Computed values

According to TASK, a near-interfacial H_i defect in the a-Al$_{2}$O$_{3}$/single-layer MoS$_{2}$ heterostructure (1.0 Å from interface 1 in a-Al$_{2}$O$_{3}$, bonded to 1 O for q = +1 and to 1 S for q = -1) (remark: one site in one model; shallow levels aren't counted) has a stable charge across the gap of monolayer MoS2 of 1 e.

According to HISS, an O dangling bond (backed by two Hf) with F in place of the O near the interface of amorphous HfO2 on monolayer MoS2 (a-HfO$_{2}$ side of interface 2, d = 1.4 Å) (remark: one site in one model; shallow levels aren't counted) has a stable charge across the gap of monolayer MoS2 of 0.00 e.